DFT results

Pb4Cd2S3Se3 in C2/m, +1.5% uniaxial strain parallel to [010]
functional: HSE06
calculated lowest direct bandgap: 1.094 eV
strain-induced change in total energy: 1.245 meV per atom
uniaxial tensile stress (negative in compression): 1.024 GPa

Cd4Zn2SSe5 in P3m1
functional: Stillinger-Weber (force field)
minimum optical phonon frequency ω_min at the Γ point (imaginary modes negative): 34.79 cm⁻¹

CaMgTe2 in P4/mmm
functional: HSE06
remark: doubtful: it includes the strain energy of another functional's geometry
CaTe–MgTe mixing energy (Fm-3m endmembers as reference): 55.99 meV per atom

BaPtCuZn intermetallic in R3m
functional: r2SCAN
a: 4.392 Å
mass density: 8.312 g/cm3
mean nearest-neighbor separation: 2.683 Å

m-HfO2, applied [001]–[010] shear of +3.38%
functional: r2SCAN
static k value: 17.6
lab value: unstrained HfO2 (monoclinic, P21/c): static permittivity = 17

AgCuCdGeSe3S in P1
functional: r2SCAN
cell volume per atom: 23.8 Å³/atom

Cs3K2AuSb2 in R-3m
functional: r2SCAN
remark: without LO-TO splitting
highest phonon wavenumber at q = 0 (without LO–TO splitting): 160 cm⁻¹

L10 FePt in P4/mmm, P = 3 GPa
functional: LDA
calculated E_gap: 0.00 eV

YLa intermetallic in P-6m2
functional: PET-OMat-S (machine-learned potential)
cell volume per atom: 35.2 Å³/atom

lutetium gallium oxide LuGaO3 in R-3c
functional: MACE-MPA-0+D3(BJ) (machine-learned potential)
cell volume per atom: 10.7 Å³/atom

magnesium platinum copper germanide Mg4PtCuGe2 in P-6m2
functional: HSE06
minimum optical phonon frequency ω_min at the Γ point (imaginary modes negative): 49.99 cm⁻¹

InCu in P63/mmc, at 20 GPa
functional: LDA
remark: without LO-TO splitting
highest phonon wavenumber at q = 0 (without LO–TO splitting): 336 cm⁻¹

Al2In2NAsSb2 in Fmm2
functional: LDA
cell volume per atom: 23.6 Å³/atom

normal spinel MgAl2O4, +1.2% uniaxial strain parallel to [111]
functional: HSE06
calculated E_gap: 7.06 eV

cadmium mercury zinc sulfide Cd2HgZnS4 in R3m, +3% strain along [1-100], no Poisson relaxation
functional: HSE06
remark: without LO-TO splitting
highest phonon wavenumber at q = 0 (without LO–TO splitting): 312 cm⁻¹

PtPd2NiGe2 in P-4m2
functional: SevenNet-l3i5 (machine-learned potential)
remark: without LO-TO splitting
highest phonon wavenumber at q = 0 (without LO–TO splitting): 245 cm⁻¹

Ga3AlP2Sb2 in Cmm2, +1.5% uniaxial strain along [001]
functional: r2SCAN
minimum optical phonon frequency ω_min at the Γ point (imaginary modes negative): 71.48 cm⁻¹

indium manganese zinc fluoride In2MnZnF6 in Fm-3m, +2% (110) biaxial strain
functional: HSE06
mass density: 5.066 g/cm3
mean nearest-neighbor separation: 2.252 Å
smallest first-neighbour distance of indium: 2.916 Å
longest center-to-vertex distance in the In coordination polyhedron: 3.060 Å
perpendicular strain ε⊥ along the (110) normal: -2.023 %

LaCuAuAg intermetallic in R3m
functional: PBEsol
K0: 86 GPa

ScRuCo2C in P4/mmm
functional: optB88-vdW
total magnetic moment per atom: 0.19 μB/atom

Zn8Sn3GeO16 in Cm
functional: HSE06
Ge–neighbour distance averaged over the 4 closest atoms: 1.778 Å
Sn–neighbour distance averaged over the 4 closest atoms: 1.958 Å

scandium indium aluminum nitride ScIn2AlN4 in Amm2, P = 15 GPa
functional: HSE06
calculated lowest direct bandgap: 2.744 eV

AlGa3Te4 in Pm-3m
functional: LDA
electronic DOS in a window of about ±0.4 eV centered on the Fermi energy: 0.371 states/eV per atom
maximum zone-centre vibrational frequency of the computational cell: 149.5 cm⁻¹

SO3 in P2_1/c
functional: r²SCAN+D3(BJ)
minimum optical phonon frequency ω_min at the Γ point (imaginary modes negative): 47.49 cm⁻¹

Cd2HgSeTe2 in Imm2
functional: r2SCAN
harmonic average of the effective mass of holes over crystal directions: 0.141 m_0

Al5P3Sb2 in R3m
functional: r2SCAN
minimum optical phonon frequency ω_min at the Γ point (imaginary modes negative): 45.11 cm⁻¹
lattice thermal conductivity at room temperature, averaged over x, y and z: 31.26 W/(m·K)
phonon thermal conductivity κph in the plane normal to c at room temperature: 38.71 W/(m·K)
isotopically pure lattice thermal conductivity κ_pure at room temperature, averaged over x, y and z: 31.80 W/(m·K)

TiAl intermetallic in P-6m2
functional: r2SCAN
a: 2.870 Å
cell length c: 4.627 Å
mass density: 3.766 g/cm3
mean nearest-neighbor separation: 2.846 Å
lab value: TiAl (γ, L1_0, P4/mmm): density = 3.837 g/cm³

cadmium mercury zinc telluride Cd2HgZnTe4 in Pm
functional: rSCAN
remark: doubtful: it includes the strain energy of another functional's geometry
Cd3ZnTe4–Hg3ZnTe4 mixing energy (Amm2 endmembers as reference): 0.519 meV per atom

NaBeAs in P-6m2
functional: MACE-MPA-0 (machine-learned potential)
stiffness matrix element C44: 15.42 GPa
Poisson's ratio (Voigt–Reuss–Hill average): 0.223

rock-salt ScSe in Fm-3m
functional: PBEsol
ΔHf: -1.68 eV atom⁻¹

Ga5N4Sb in Cm
functional: r2SCAN
calculated E_gap: 0.00 eV

CGe2Si5 in I-42m, +1.5% shear strain between [110] and [001]
functional: HSE06
mean nearest-neighbor separation: 2.103 Å
smallest first-neighbour distance of carbon: 1.942 Å
longest center-to-vertex distance in the C coordination polyhedron: 1.954 Å